According to PBEsol on r2SCAN geometries, one impact of a neutral 50 eV Xe atom on clean m-HfO2(-111) (incident along the normal, aimed at a point 0.1 Å from the highest Hf atom, on a line that passes 1.69 Å from O at the top and 0.10 Å from Hf 0.9 Å below the top, slab at 0 K, at the moment of the greatest force on the projectile) (remark: not checked against measurements; one trajectory, not a mean) has a potential energy (relative to the slab at rest and the projectile far away) of 30.10 eV.

According to r2SCAN+rVV10 on r2SCAN geometries, one impact of a neutral 25 eV Ar atom on Si(111) fully capped with H on top Si sites, 5.2 nm⁻² of which have been exchanged for F (incident along the normal, on a line that passes 1.28 Å from F 1.6 Å above the top and 1.25 Å from Si 0.1 Å below the top, slab at 0 K, at the moment of the greatest force on the projectile) (remark: not checked against measurements; one trajectory, not a mean) has a potential energy (relative to the slab at rest and the projectile far away) of 4.47 eV.

At the r2SCAN+rVV10 on r2SCAN geometries level, one impact of a neutral 5 eV F atom on free h-BN monolayer in vacuum (incident along the normal, on a line that passes 0.71 Å from B at the top and 0.73 Å from N at the top, slab at 0 K, at the moment of the greatest force on the projectile) (remark: not checked against measurements; one trajectory, not a mean) shows a potential energy (relative to the slab at rest and the projectile far away) of 2.18 eV.

According to PBEsol on r2SCAN geometries, one impact of a neutral 15 eV Ar atom on bare a-InGaZnO4 (incident along the normal, aimed at a point 0.1 Å from the middle of the widest gap between the top atoms, on a line that passes 1.13 Å from O 1.8 Å below the top and 1.83 Å from Zn 2.4 Å below the top, slab at 0 K, at the moment of the greatest force on the projectile) (remark: not checked against measurements; one trajectory, not a mean; a learned potential made the glass) has a potential energy (relative to the slab at rest and the projectile far away) of 3.34 eV.

At the PBEsol on r2SCAN geometries level, one impact of a neutral 50 eV Ar atom on clean (110) surface of tungsten (incident at 55° from the normal, on a line that passes 1.28 Å from W at the top and 1.59 Å from W at the top, slab at 0 K, at the moment of the greatest force on the projectile) (remark: not checked against measurements; one trajectory, not a mean) shows a potential energy (relative to the slab at rest and the projectile far away) of 13.02 eV.

According to PBEsol on r2SCAN geometries, one impact of a neutral 25 eV Ar atom on tetragonal α-cristobalite SiO2(101) with 4.9 singly hydroxylated Si per nm² (incident along the normal, on a line that passes 0.60 Å from H 0.1 Å above the top and 1.31 Å from O 0.3 Å below the top, slab at 0 K, at the moment of the greatest force on the projectile) (remark: not checked against measurements; one trajectory, not a mean) has a potential energy (relative to the slab at rest and the projectile far away) of 4.88 eV.

At the r2SCAN level, one impact of a neutral 25 eV He atom on structurally rearranged model of a-Si3N4 with F and NH species (incident along the normal, aimed at a point 0.1 Å from the highest Si atom, on a line that passes 0.69 Å from F 0.6 Å above the top and 0.10 Å from Si 0.8 Å below the top, slab at 0 K, at the moment of the greatest force on the projectile) (remark: not checked against measurements; one trajectory, not a mean; a learned potential made the glass) shows a potential energy (relative to the slab at rest and the projectile far away) of 11.72 eV.

According to r2SCAN, one impact of a neutral 5 eV Cl atom on bare TiN(100) slab (incident along the normal, on a line that passes 1.08 Å from N at the top and 1.12 Å from Ti 0.2 Å below the top, slab at 0 K, at the moment of the greatest force on the projectile) (remark: not checked against measurements; one trajectory, not a mean) has a potential energy (relative to the slab at rest and the projectile far away) of 2.62 eV.

At the r2SCAN level, one impact of a neutral 25 eV Ar atom on Si0.5Ge0.5(100)-(2×1):H surface with one H bonded to each dimer atom (incident along the normal, on a line that passes 0.67 Å from H 1.4 Å above the top and 1.18 Å from Ge at the top, slab at 0 K, at the moment of the greatest force on the projectile) (remark: not checked against measurements; one trajectory, not a mean) shows a potential energy (relative to the slab at rest and the projectile far away) of 9.56 eV.

At the r2SCAN level, one impact of a neutral 50 eV Ar atom on clean (0001) surface of ruthenium (incident along the normal, on a line that passes 1.49 Å from Ru at the top and 1.54 Å from Ru at the top, slab at 0 K, at the moment of the greatest force on the projectile) (remark: not checked against measurements; one trajectory, not a mean) shows a potential energy (relative to the slab at rest and the projectile far away) of 21.23 eV.

At the r2SCAN+rVV10 on r2SCAN geometries level, one impact of a neutral 15 eV Ar atom on clean Ge(100)-p(2×2) with buckled dimers (incident along the normal, on a line that passes 1.00 Å from Ge 1.6 Å below the top and 1.57 Å from Ge 3.0 Å below the top, slab at 0 K, at the moment of the greatest force on the projectile) (remark: not checked against measurements; one trajectory, not a mean) shows a potential energy (relative to the slab at rest and the projectile far away) of 7.13 eV.

According to RPBE on r2SCAN geometries, one impact of a neutral 50 eV Ar atom on bare MgO(100) slab (incident along the normal, on a line that passes 0.62 Å from O at the top and 1.48 Å from Mg at the top, slab at 0 K, at the moment of the greatest force on the projectile) (remark: not checked against measurements; one trajectory, not a mean) has a potential energy (relative to the slab at rest and the projectile far away) of 17.12 eV.